Calculated properties

O vacancy in the vicinity of the a-InGaZn₄O₇/a-Al₂O₃ interface (at a depth of 0.1 Å in amorphous Al₂O₃ from interface 1, with 2 Al and 2 Zn nearest neighbors) was studied in HISS (remark: one site in one model; a nearby site is lower; a lower state of another sort isn't counted; not converged with the cell's size; a lower structure may be missing; the same calculation in HSE06 missed its lab check), where its trap energy E_T − E_V for the +2/0 transition, with respect to the a-InGaZn₄O₇ valence band equals 3.31 eV.